When the aqueous cleavage of the Si-C bond of Si(OH)3-CH3 (a cluster model of a low-k organosilicate) by HF (1 further explicit water, etchant at 1 mol/L, associative path) is calculated with ωB97M-V/C-PCM//B3LYP-D4 (remark: this method missed its lab check), the Gibbs energy barrier at 25 °C (largest rise from the reactants or any minimum reached first) is 198.8 kJ/mol and the log10 of the Eyring rate per bond in s⁻¹ (25 °C, 1 mol/L of etchant) is -22.0.

We ran r2SCAN-D4/SMD//B3LYP-D4 on the aqueous oxidation of the Si-Ge bond of Si(OH)-Ge at a corner of a ten-atom cage cut from silicon and capped with H, as on a (111) face, with Si elsewhere (a cluster model of SiGe) by H2O2 (3 additional explicit water molecules, 1 M etchant, stepwise oxidation) (remark: this method missed its lab check; ωB97M-V's barriers for Ge and SiGe are far above those from measured etch rates) and found that its Gibbs energy barrier at 25 °C (largest rise from the reactants or any minimum reached first) is 61.8 kJ/mol and its log10 of the Eyring rate per bond in s⁻¹ (25 °C, 1 mol/L of etchant) is 2.0.

When the aqueous cleavage of the Hf-N bond of Hf(OH)3-NHHf(OH)3 (a cluster model of the oxidised surface of a nitride of Hf) by acid hydrolysis with H3O⁺ (3 further explicit waters, etchant at 1 mol/L, hydrolysis) is calculated with r2SCAN-D4/SMD//B3LYP-D4 (remark: this method missed its lab check; the vibrations don't confirm a saddle; the metal has fewer neighbors than in many solids, so may react far more easily than its film; the metal may hold too few waters; ωB97M-V's barriers on metals are below measured ones; forms with a further bridge, which can be much lower, were left out), the Gibbs energy barrier at 25 °C (largest rise from the reactants or any minimum reached first) is 51.1 kJ/mol and the log10 of the Eyring rate per bond in s⁻¹ (25 °C, 1 mol/L of etchant) is 3.8.

When Si-O scission in Si(C6H5)(OH)2-OSiH3 by H3O⁺-mediated hydrolysis in water, modelling a low-k film or a silane-derived monolayer (adduct-free direct alternative to the lowest reaction path identified, at 1 M etchant with 3 more explicit waters) is calculated with ωB97M-V/C-PCM//B3LYP-D4 (remark: this method missed its lab check; probably too high, as the hydronium must stay beside the bond), the Gibbs energy barrier at 25 °C (largest rise from the reactants or any minimum reached first) is 97.2 kJ/mol.